Computed values

Task: estimate the GFN1-xTB (tight binding) result for the neutral point defect v(Sn) in SnSi7 (space group P3m1) (32 atoms per supercell).
Answer: density of states within about 0.4 eV of the Fermi level 0.323 states/eV per atom

Task: estimate the PBE result for a neutral Si-on-W antisite in WMo2Si6 (space group C222) (36-atom cell, from the pure elements) (remark: doubtful: it includes the strain energy of another functional's geometry).
Answer: defect formation energy 4.40 eV

Task: estimate the PBE+D3(BJ) result for a nanosheet of Mo3S4Se2 (space group Cm) (1-layer-thick film).
Answer: energy of formation -0.80 eV/atom

Q: What does PBE give for AlScInYN4 (010) (space group Cm) (d_slab = 8.8 Å)?
A: The ionization energy is 4.15 eV.